Calculated properties

Within LAK on r²SCAN geometries, the P63mc phase of AlN incorporating 1.3×10²¹ Te atoms per cm³ in place of 2.78% of its N atoms (periodic neutral dopants, r2SCAN lattice of the undoped material, dopant site symmetry m, SOC not included) (remark: not checked against measurements; the valence band edge is ill-defined) is found to have a calculated average energy above E_V of the second-lowest majority-spin defect band in the gap of 3.78 eV, a calculated second-lowest majority-spin gap impurity band minimum relative to the VBM of 3.64 eV, a calculated upper edge of the second-lowest majority-spin in-gap impurity band relative to the VBM of 3.85 eV, an occupation fraction of the 2nd-lowest majority-spin gap-state band of 100 %, a localisation on Te of the next-to-lowest majority-spin impurity band in the gap of 1 % and a fraction of the second-lowest majority-spin in-gap impurity band localized on the neighbors of Te of 24 %.
heavily Cd-doped 4H-SiC (P6_3mc) with 6.25% substitution on the Si sublattice (3.0×10²¹ cm⁻³) (ordered neutral h-site dopants, 4 C neighbors, undoped-host lattice (r2SCAN), site sym. 3m, w/o SOC) was studied in TASK on r²SCAN geometries (remark: not checked against measurements; another form is close in energy, and other methods may prefer it; the valence band edge is ill-defined), where its calculated average energy above E_V of the second-lowest majority-spin defect band in the gap equals 0.64 eV, its calculated second-lowest majority-spin gap impurity band minimum relative to the VBM equals 0.070 eV, its calculated upper edge of the second-lowest majority-spin in-gap impurity band relative to the VBM equals 0.97 eV, its occupation fraction of the 2nd-lowest majority-spin gap-state band equals 33 %, its localisation on Cd of the next-to-lowest majority-spin impurity band in the gap equals 21 % and its fraction of the second-lowest majority-spin in-gap impurity band localized on the neighbors of Cd equals 57 %.
Within TASK on r²SCAN geometries, P-4m2 InAlP2 doped with 1.4×10²¹ cm⁻³ C (12.5% of the In sites) (long-range-ordered alloy, q = 0 dopant with periodic images, r2SCAN lattice of the undoped host, site point group m, no SOC) (remark: not checked against measurements; another form is close in energy, and other methods may prefer it; the valence band edge is ill-defined) is found to have a calculated average energy above E_V of the second-lowest majority-spin defect band in the gap of 2.28 eV, a calculated second-lowest majority-spin gap impurity band minimum relative to the VBM of 1.90 eV, a calculated upper edge of the second-lowest majority-spin in-gap impurity band relative to the VBM of 2.49 eV, an occupation fraction of the 2nd-lowest majority-spin gap-state band of 0.0 %, a localisation on C of the next-to-lowest majority-spin impurity band in the gap of 15 % and a fraction of the second-lowest majority-spin in-gap impurity band localized on the neighbors of C of 34 %.
heavily Mn-doped 4H-SiC (P6_3mc) with 6.25% substitution on the Si sublattice (3.0×10²¹ cm⁻³) (neutral dopants periodically arranged on quasi-cubic sites (4 C neighbors, symmetry 3m), undoped lattice constants from r2SCAN, SOC omitted) was studied in TASK on r²SCAN geometries (remark: not checked against measurements; another form is close in energy, and other methods may prefer it), where its calculated average energy above E_V of the second-lowest majority-spin defect band in the gap equals 1.65 eV, its calculated second-lowest majority-spin gap impurity band minimum relative to the VBM equals 1.15 eV, its calculated upper edge of the second-lowest majority-spin in-gap impurity band relative to the VBM equals 2.22 eV, its occupation fraction of the 2nd-lowest majority-spin gap-state band equals 6 %, its localisation on Mn of the next-to-lowest majority-spin impurity band in the gap equals 46 % and its fraction of the second-lowest majority-spin in-gap impurity band localized on the neighbors of Mn equals 33 %.